Within r²SCAN, a Co₂GaAl(110) slab (Fm3̄m, no. 225) (outermost layer Co₂GaAl, subsurface Co₂GaAl) is found to have a work function of 4.95 eV. Within r2SCAN+rVV10, a Sb₄Te₃(101̄7) slab (R3̄m, no. 166) (outermost layer SbTe, subsurface Sb₂Te) is found to have a work function of 4.26 eV. The (110) surface of AuAl (P21/m) (ending in Al over Al and 2 Au) was studied in r²SCAN, where its work function equals 4.26 eV. Within r²SCAN, a Mg₃Mn₂Al₁₈(100) slab (Fd3̄m, no. 227) (outermost layer 2 Al, subsurface MgAl₄) is found to have a work function of 4.26 eV. Within r²SCAN, a MgRh₃(010) slab (Imm2, no. 44) (outermost layer MgRh, subsurface 2 Rh) is found to have a work function of 4.44 eV. Within r²SCAN, a Gd₃ZnO(111) slab (Pm3̄m, no. 221) (outermost layer O, subsurface Gd₃Zn) is found to have a work function of 3.49 eV. Within r²SCAN, a MnGa₁₂(110) slab (Im3̄m, no. 229) (outermost layer 4 Ga, subsurface MnGa₂) is found to have a work function of 4.18 eV. Within r²SCAN, a LaPd₆Ga₄(101̄0) slab (P6̄m2, no. 187) (outermost layer 2 Pd, subsurface Ga, Ga, 2 Pd and Pd) is found to have a work function of 4.50 eV.